DFT results

| Formula | Space group | System | Functional | Remark | Theoretical Eg [eV] | measured |
|---|---|---|---|---|---|---|
| tetragonal Hf2FePtSb2 | I-42d | - | ωB97X | - | 5.54 | - |
| monoclinic Sn4Si7C | Pm | -2% (010) biaxial strain | r²SCAN | - | 0.00 | - |
| rhombohedral ordered ScTe0.5S0.5 | R-3m | - | HSE06 | - | 0.00 | - |
| tetragonal TaCo4Al5 | P4/mmm | - | HSE06 | - | 0.00 | - |
| rhombohedral Ti3NbC2N2 | R3m | uniaxial [11-20] strain of -1.5% | HSE06 | - | 0.00 | - |
| monoclinic NaNCO | Cm | lattice parameters set to AgNCO values | HSE06 | - | 5.90 | - |
| tetragonal ordered MgSn0.5Ge0.5P2 | I-4 | - | WC | - | 1.47 | - |
| cubic TaPt | Pm-3m | lattice parameters set to TaCo values | HSE06 | - | 0.00 | unstrained TaPt (phase not stated): band gap = 0 eV (a metal, no gap) |
| rhombohedral LaFeO3 | - | uniaxial [11-20] strain of +2% | HSE06 | doubtful: the cells may differ in a second way, such as a distortion that only some of them made, so their differences needn't come from the stated change | 1.90 | - |
| trigonal Mg4Hg2STe5 | P3m1 | - | HSE03+SOC | - | 0.00 | - |
| K3AsP2 | C2/c | -0.8% uniaxial strain along [100] | PBEsol | - | 0.46 | - |
| rhombohedral CaNiBr6 | R-3 | - | PBEsol | - | 0.32 | - |
| trigonal Nb2SnSSe5 | P3m1 | - | HSE06+D3(BJ) | - | 0.00 | - |
| LiNbO3-type ZnTiO3 | - | uniaxial [0001] strain of +3.6% | PBEsol | - | 2.88 | unstrained ZnTiO3 (R-3): band gap = 3.06 eV |
| SrCaIrAuIn4 | P1 | +2% biaxial strain in the (001) plane, other dimensions held | HSE12 | - | 0.00 | - |
| Ba7Bi3O2 | I4/mmm | - | optB88-vdW | - | 0.00 | - |